Simulation summary

Crystal	Space group	Functional	Remark	Bulk modulus K [GPa]
InNiSc2	P4/mmm	MACE-MPA-0 (machine-learned potential)	-	80
Sr3Pt4Zn4	I-43m	SevenNet-0 (machine-learned potential)	-	73
ZnLiRbO2	C2/m	PBEsol	-	61
Ca3PClBr2	P4/mmm	r2SCAN	-	41
WMoZrO8	Cm	PBEsol	-	21
Bi2AuAgSr2	P-4m2	SevenNet-l3i5 (machine-learned potential)	-	44
Bi2TeSe2	Cm	SevenNet-0+D3(BJ) (machine-learned potential)	-	41
Cd4SeS3	Amm2	PBEsol	-	59
Cu5O8	F-43m	PBEsol	-	125
MgCo2Sc	Cmcm	r2SCAN	doubtful: the cells may be in different spin or electronic states, so their differences needn't come from the stated change	116
ZnPdSr	Pnma	r2SCAN	-	58
GaAlSiO5	Cmc2_1	PBEsol	-	218
Be2HgZnTe4	P3m1	PET-MAD-S 1.6 (machine-learned potential)	-	48
Sc3YC2S2	P3m1	PET-OMAD-S (machine-learned potential)	-	118
MnNb5	P4/mmm	PBEsol	-	196
MgCaF4	I4_1md	PET-OMat-S+D3(BJ) (machine-learned potential)	-	78
SnAl4SiSe2	I-4	r2SCAN	-	59
La3CaTe4	P6_3/mmc	PET-OMAD-S (machine-learned potential)	-	48
Zr3TiAu4In8	I4/mmm	SevenNet-0 (machine-learned potential)	-	88
Cd3Y3Au2Ag	P-62m	PBEsol	-	87
Ga2SSe2	Cm	r2SCAN	-	34
Ag2Sc6CdMg3	I4mm	r2SCAN	-	64
K2CsBr3	Immm	PBEsol	-	14
TaAu3Se3S	R3m	PBEsol	-	37
Ga3V4Ta4Ge	P2/m	PBEsol	-	198
Fe2LaPN	Cmcm	MACE-MPA-0 (machine-learned potential)	-	117
CaLa4Au5	P4/mmm	PBEsol	-	66
A15 W3Si	-	PET-OMat-S (machine-learned potential)	-	280
MoV2Si	Ama2	PBEsol	-	231
YScSb2	Pmmn	PET-MAD-S 1.6 (machine-learned potential)	-	62
AuK5P2	R-3m	PBEsol	-	22
MnZnF4	P21/c	MACE-MPA-0 (machine-learned potential)	not the ground state	89